First-principles data

| crystal | symmetry | case | method | remark | principal ¹³C hyperfine value (smallest in size) [MHz] | principal ¹³C hyperfine value (middle in size) [MHz] | principal ¹³C hyperfine value (largest in size) [MHz] | core-polarization part of the isotropic ¹³C hyperfine coupling [MHz] |
|---|---|---|---|---|---|---|---|---|
| diamond (carbon) | - | substitutional aluminum impurity complexed with a substitutional oxygen impurity, charge 0, spin 1/2, about Cs symmetry, nucleus: C with 4 C at 1.48 to 1.55 Å, 1.48 Å from the atom with the most spin, mean of 2 alike | HSE | - | -24.2 | -27.4 | -29.1 | 2.76 |
| 4H-silicon carbide | P6<sub>3</sub>mc, hexagonal | substitutional boron impurity at the silicon site complexed with a substitutional magnesium impurity at the silicon site, 4H polytype, charge 0, spin 3/2, on the quasi-cubic site of Si and the quasi-cubic site of Si, about C1 symmetry, nucleus: C with 3 Si at 1.85 to 1.87 Å and 1 Mg at 2.15 Å, 3.63 Å from the atom with the most spin | HSE | the ground state is unsure | -0.06 | 0.14 | 38.2 | -15.0 |